First-principles data

transition-state theory on RPBE with r²SCAN+rVV10's prefactor run on single Al adatom at a B-type step on Al(111) with 50% Ag in the edge row, at every other site (remark: the same calculation in r2SCAN+rVV10 missed its lab check on barriers; the adatom is metastable, as it's lower once it enters or rearranges the surface; the added element's arrangement is assumed; only a scale, as the barrier is under 3 kT) finished: rate per path of hopping on the terrace (250 °C) = 1.4e+11 s⁻¹, rate per path of hopping on the terrace (400 °C) = 2.6e+11 s⁻¹
transition-state theory on RPBE with PBEsol's prefactor run on a single Ag adatom at an A step (with a square microfacet) of Pd(111) (remark: the same calculation in r2SCAN+rVV10 missed its lab check on barriers; the slab's magnetism may be an artefact; only a scale, as the barrier is under 3 kT) finished: rate per path of hopping on the terrace (25 °C) = 9e+10 s⁻¹, rate per path of hopping on the terrace (100 °C) = 1.6e+11 s⁻¹, rate per path of hopping on the terrace (250 °C) = 3e+11 s⁻¹, rate per path of hopping on the terrace (400 °C) = 4.2e+11 s⁻¹